In0.1875Ga0.8125As/Al0.625Ga0.375As0.5625P0.4375 on GaAs(001) / HSE06+SOC / conduction band step from In0.1875Ga0.8125As to Al0.625Ga0.375As0.5625P0.4375 0.258 eV / valence band step from Al0.625Ga0.375As0.5625P0.4375 to In0.1875Ga0.8125As 0.625 eV / computed band gap E_g of In0.1875Ga0.8125As 1.02 eV / computed band gap E_g of Al0.625Ga0.375As0.5625P0.4375 1.90 eV
CdS0.25Se0.4375Te0.3125/GaSb on GaSb(110) / HSE06+SOC (remark: this method failed a lab check: barrier for electrons) / conduction band step from CdS0.25Se0.4375Te0.3125 to GaSb 0.542 eV